First-principles data

With rev-vdW-DF2, we obtain for one molybdenum atom incorporated on the silicon sublattice of NiSi at 5.0 Å below the Ni/Si-terminated (010) face (axis convention b < a < c) a height of Mo above the clean surface's top atoms of -4.75 Å, a displacement of Mo from the lattice site of 0.41 Å, a distance from Mo to the nearest Ni of 2.39 Å, a distance from Mo to the nearest Si of 2.57 Å, a Bader charge of Mo of 0.64 e and a largest displacement of a host atom of 0.50 Å.